Calculated properties

GaAlO3 (R3m), at 1 GPa by PBEsol+D3 → V/N 10 Å^3/atom